First-principles data

| crystal | symmetry | case | theory | result |
|---|---|---|---|---|
| Ba2RuNbO6 | P4/mmm | - | r2SCAN+rVV10 | density of states within about 0.2 eV of the Fermi level 0.189 states/eV per atom; spin polarisation near the Fermi level -71.73 %; largest spin moment on one atom 0.900 μB |
| BaHfZn2 | P4/mmm | -1% uniaxial strain along [110] | DFT-PBEsol | lowest optical phonon at the zone centre (negative if imaginary) 63.67 cm⁻¹ |